DFT results

1. hydroxylated m-ZrO2(-111) at a bridging OH coverage of 4.5 nm⁻², surface Zr atom (bonded to 7 O, and to O of the adsorbate; 1.9 Å below the adsorbate-free surface's top heavy atom) beside reacted H2O2 (split into HO2 (on Zr) and H (on O)), areal coverage of 0.75 per square nanometer: PBEsol ΔSCF on r²SCAN+rVV10 geometries (remark: its lab check passed, but had no case like this; its calibration, in a metal, may not carry over; other products may be lower; less sure for a transition metal in a compound) core-level Zr 3d5/2 binding energy (from the vacuum level of the adsorbate-free surface, calibrated to one measured line) 186.00 eV